Calculated properties

formula; space group; system; theory; remark; result
a shorted capacitor of wurtzite Al0.75Y0.25N (0001) between Nb-ended NbN(111) electrodes; -; 8 cation planes thick, ordered alloy with zigzag chains of the rarer cation, rock-salt NbN strained to fit the film, abrupt single-domain model, planes counted from the interface that the polarization points away from; r²SCAN+rVV10; "not checked against measurements; the electrode is strained by up to 7.4%; an electrode reconstructed"; "out-of-plane polar cation-anion offset in cation plane 1 0.56 Å; out-of-plane polar cation-anion offset in cation plane 2 0.58 Å; out-of-plane polar cation-anion offset in cation plane 3 0.57 Å; out-of-plane polar cation-anion offset in cation plane 4 0.57 Å; out-of-plane polar cation-anion offset in cation plane 5 0.57 Å; out-of-plane polar cation-anion offset in cation plane 6 0.58 Å"
the gas-phase dissociative electron attachment e⁻ + TaCl3Br2 → TaCl2Br2⁻ + Cl; -; -; r²SCAN-D4//ωB97X-D3(BJ); not checked against measurements; thermochemical threshold energy at 0 K 1.88 eV
β-Si3N4(0001) with 6.0 NH2/nm² and 6.0 NH/nm²; -; cell's unreacted N-H bonds (16, held in place) around the step N-H* + Hf(NEtMe)4 → N-Hf(NEtMe)3* + HNEtMe, cell area 1.5 nm²; PBEsol Born charges; "not checked against measurements; rough, from few k-points"; summed infrared intensity of their stretches (before the step, field normal to the surface) 196 km/mol
Al2O3 on Si(001) with an interfacial SiO2 layer; -; "O atom (bonded to 2 Si at 1.61 to 1.64 Å with an angle of 128°; 1.7 Å into the amorphous SiO2 from the Si/SiO2 interface at the channel's lower face) in a stack"; HSE06 ΔSCF; "atoms' shifts narrowly missed their lab check; one small model of the interface"; core-level O 1s binding-energy shift (relative to the mean line inside the amorphous SiO2 on the channel's upper face) -0.44 eV
Cl/Ge(001)-(2×1); -; "reaction SiH4(g) + Cl* → H* + SiH3Cl(g) (exchange with a surface group; the two bonds swap partners) at a surface Sn atom next to Ge, 2.56 nm² surface cell"; RPBE//r²SCAN+rVV10; not checked against measurements; "activation barrier (from the adsorbed state) 1.24 eV; transition-state energy (relative to the separated reactants) 1.58 eV; reverse barrier (from the adsorbed products) 0.89 eV; overall barrier (largest rise from any state to a later one, desorption included) 1.58 eV"
dissociation of an isolated RhF2(OH) molecule into RhF(OH) and F⁻ upon capture of a free electron; -; -; CCSD(T)//ωB97X-D3(BJ); not checked against measurements; thermochemical threshold energy at 0 K -0.31 eV
step in which surface-bound Al(N(CH3)2)2 and CoCl2 react to leave Al(N(CH3)2)2Cl and CoCl bound to the (110) face of CoAl terminated by aluminum and cobalt; -; -; harmonic transition-state theory on optB88-vdW//rev-vdW-DF2; "the same calculation in rev-vdW-DF2 missed its lab check on barriers; the program warned about an electronic state"; log10 of the backward rate constant in s⁻¹ (300 °C, per site at unit coverages) 3.4
AlRu; Pm-3m; silver replacing aluminum (Ag_Al); DFT-r2SCAN; not checked against measurements; "formation energy relative to that of Ag's most stable site (extreme Ru-rich limit, where a native defect costs no energy) 1.08 eV; formation energy relative to that of Ag's most stable site (extreme Al-rich limit, where a native defect costs no energy) 2.98 eV; formation energy relative to that of Ag's most stable site (chemical potentials midway between their two extremes) 2.03 eV"